crystal  system  method  remark  result
InGaZnO₄ with an amorphous structure  O atom (bonded to 1 Ga and 2 Zn at 1.87 to 2.07 Å), quenched sample no. 5, free of defects  LAK on r²SCAN geometries  such values missed their lab check; a learned potential made the glass  nuclear quadrupole coupling constant C_Q of ¹⁷O -4.20 MHz
pristine p(2×2)-reconstructed Si(100) with buckled dimers  C atom (bonded to 3 H and C; C-C 1.51 Å) of intact adsorbed GaEt3, surface concentration Γ = 0.85 nm⁻²  r²SCAN on r²SCAN+rVV10 geometries  at best metastable, as a reacted form is lower  Bader atomic charge q(C) in the electronic ground state 0.03 e; net Bader charge of the core-ionized carbon atom, core-hole charge included -1.07 e; Bader electrons gained by the adsorbate upon core-hole creation (overestimates the charge transfer) 0.23
Ru(0001)-p(2×2)-O (θ = 1/4, hcp sites)  Si atom (in C6H14NSi; bonded to N, and to O and 2 Ru of the surface) of reacted SiH3(NiPr2) (split into C6H14NSi (on O and Ru) and 3 × H (on Ru)), surface concentration Γ = 0.99 nm⁻²  r²SCAN+rVV10  other products may be lower  d_Si-N 1.70 Å; distance from adsorbate Si to the bonded surface O atom 1.61 Å; shortest Si–Ru bond length to the surface 2.41 Å; distance from Si to the farthest surface Ru atom bonded to it 2.44 Å; perpendicular height above the outermost heavy atom of the adsorbate-free substrate 0.8 Å
amorphous SiO₂ after drying, with 1.4 free OH/nm² and exposed, strained Si centers  surface Si atom (bonded to 4 O, and to O of the adsorbate; 0.8 Å below the adsorbate-free surface's top heavy atom) beside intact adsorbed Hf(MeCp)2Me(OMe), surface concentration Γ = 0.69 nm⁻²  r²SCAN ΔSCF on r²SCAN+rVV10 geometries  its lab check passed, but had no case like this; one small patch, and a learned potential made the glass; the surface is metastable, as it has a lower form  binding energy E_b of the silicon 2p3/2 level with respect to the vacuum level of the surface without adsorbates (calibrated to one measured line) 108.88 eV; Si 2p3/2 relative binding energy (substrate line set to zero) 0.07 eV; Si 2p3/2 BE shift from the substrate line (initial-state part only) 0.40 eV; ΔBE_final(Si 2p3/2) vs. substrate peak -0.33 eV
(CH₃)₃CN on O-precovered Mo(110) (10.7 O/nm²)  1.12 nm² of surface per periodic cell  rev-vdW-DF2  the layer has a lower arrangement that the search missed  net Bader charge of the adsorbate -0.74 e; adsorption-induced work function change -0.50 eV; ω_max of the adsorbate (harmonic) 3040 cm⁻¹
aqueous cleavage of the Si-N bond of Si(OH)2-NH in the ring Si(OH)2NH(SiH2NH)3 (a cluster model of silicon nitride) by F⁻  microsolvated by 3 extra waters, 1 mol/L etchant, associative route  LC-ωPBE-D3(BJ)/SMD//B3LYP-D4  this method missed its lab check  Gibbs energy of the third activated complex (breaking of the Si-N bond and transfer of H) minus that of the separated reactants at 25 °C 77.0 kJ mol⁻¹; G(product complex) − G(separated reactants) at 25 °C 13.4 kJ mol⁻¹